Calculated properties

- amorphous SiO2 surface carrying 4.1 × 10¹⁴ OH/cm², band of the rock of CH3 bonded to Si (mixed with the antisymmetric Si-C stretch of CH3 bonded to Si; the lower in wavenumber of 2 such; one mode per cell) at the reacting site after the step O-H* + SiMe3(OEt) → O-SiMe2(OEt)* + CH4, lateral cell size 1.5 nm²: PBEsol (remark: not checked against measurements; one small patch, and a learned potential made the glass; the product may have lower forms) IR intensity per cell with the field normal to the surface 3.8 km/mol